Simulation summary

Pt(111) (clean surface), surface Pt atom (bonded to 9 Pt, and to S of the adsorbate; 0.1 Å above the adsorbate-free surface's top heavy atom) beside intact adsorbed EtSH, coverage 0.94 per nm² by RPBE ΔSCF on r²SCAN+rVV10 geometries (remark: its lab check passed, but had no case like this) => core-level Pt 4f7/2 binding energy (from the Fermi level, calibrated to one measured line) 71.50 eV, core-level Pt 4f7/2 binding-energy shift (relative to the substrate's own line) 0.44 eV